We ran r2SCAN+SOC on As substituting for Sb in NiCa6Sb2 (P-62m) (sublattice concentration 1/12) (remark: doubtful: it includes the strain energy of another functional's geometry) and found that its ΔE_sub is -0.17 eV.